Within optPBE-vdW, monoclinic InGa4P3NSb (Cm) (remark: doubtful: it includes the strain energy of another functional's geometry) is found to have a mixing enthalpy with respect to Cm InGa4P4Sb and Cm InGa4N4Sb of 23.88 meV/atom.